Simulation summary

W-site Y paired with a neighbouring S vacancy in free-standing ML 2H-WS2 by hybrid DFT (HSE06) (remark: a charge is only barely stable; such values missed their lab check) → charge-state transition level (+1/0) referenced to the VBM 0.04 eV, charge-state transition level (+1/0) under the CBM 2.32 eV, ε(+1/0) vs. vacuum -6.07 eV
Ag on S's site in free-standing monolayer 2H-MoS2 by dielectric-dependent range-separated hybrid r²SCAN (remark: such values missed their lab check) → charge-state transition level (+1/0) referenced to the VBM 1.13 eV, charge-state transition level (+1/0) under the CBM 1.62 eV, ε(+1/0) vs. vacuum -5.53 eV, charge-state transition level (0/-1) referenced to the VBM 2.09 eV, charge-state transition level (0/-1) under the CBM 0.66 eV, ε(0/-1) vs. vacuum -4.56 eV
beta-trisilicon tetranitride, Hf_Si center by G₀W₀@r²SCAN + r²SCAN relaxation energies (remark: spin-orbit coupling matters here, and is left out; less sure for a partly filled d or f shell; a charge may not be stable; an unsure finite-size correction; the carriers may be the host's own; the host's gap may be too narrow; not converged with the cell's size; not checked against measurements) → charge-state transition level (-2/-4) referenced to the VBM 6.11 eV
elemental silicon-I, Nb_Si center, minimum-energy configuration at every charge state by hybrid DFT (HSE06) → charge-state transition level (0/-1) referenced to the VBM 0.64 eV, pressure coefficient of ε(0/-1) − E_V -2 meV/GPa, d[E_C − ε(0/-1)]/dP -16 meV/GPa [experimental value: Si (Fd-3m): defect level below the conduction band = 0.28 eV (for Nb, acceptor, Nb implanted, junction space-charge techniques)]
4H-SiC in P63mc, Ir on Si's site, in its lowest form at each charge by DD-r²SCAN (remark: its two charges lie on unlike sites or axes; not checked against measurements) → charge-state transition level (+1/0) referenced to the VBM 1.89 eV, pressure coefficient of ε(+1/0) − E_V 3 meV/GPa, d[E_C − ε(+1/0)]/dP 0 meV/GPa
m-hafnium dioxide, Mo_i center, μ_tot(q = +2) = 2 μB, μ_tot(q = +1) = 1 μB, q = +1 in a metastable atomic configuration by hybrid DFT (HSE06) → charge-state transition level (+2/+1) referenced to the VBM 3.56 eV, charge-state transition level (+2/+1) under the CBM 2.16 eV
α-quartz silicon dioxide in P3221, Au_Si center, total spin moment of 1 μB in the 0 charge state and 0 μB in the -1 charge state by DFT (r2SCAN) (remark: this method missed its lab check) → charge-state transition level (0/-1) referenced to the VBM 1.67 eV, charge-state transition level (0/-1) under the CBM 4.94 eV
ordered Ga0.125Al0.875N in Cm, C_Ga center, atomically ordered alloy by DD-RSH-CAM (remark: a charge may not be stable; this method missed its lab check) → charge-state transition level (+1/0) referenced to the VBM 4.40 eV, charge-state transition level (+1/0) under the CBM 1.59 eV, charge-state transition level (0/-1) referenced to the VBM 4.57 eV, charge-state transition level (0/-1) under the CBM 1.41 eV